{"formula": "excess carbon atom in a-Ti35Si22N43", "case": "cell-averaged, highest barrier point of the easiest cell-spanning diffusion path", "xc": "r²SCAN", "remark": "a learned potential made the glass", "distance from C to the nearest host atom [Å]": 1.81, "coordination number of C": 3}